Simulation summary

PET-OMat-S (machine-learned potential) predicts that HfZrSn (space group I4mm) (remark: without LO-TO splitting) has a top optical phonon of 186 cm-1.

GGA-PBEsol predicts that W₂V (space group P3̄m1) has a density of states within about 0.2 eV of the Fermi level of 0.497 states/eV per atom, a mean Fermi velocity of 6.387 10⁵ m/s, a shear modulus (Hill average) of 117.3 GPa, a Young's modulus (Hill average) of 309.2 GPa, an elastic constant C11 of 427.3 GPa and an elastic constant C12 of 198.1 GPa.

r²SCAN predicts that Cd₂MgSeSTe (space group Cm) (biaxially strained by +3% in the (001) plane) has a calculated smallest direct gap of 1.558 eV.

PET-OMAD-S (machine-learned potential) gives chalcopyrite AgGaS2 (space group I-42d) a bulk modulus of 68 GPa. In experiments on it, the bulk modulus is 67 GPa (chalcopyrite).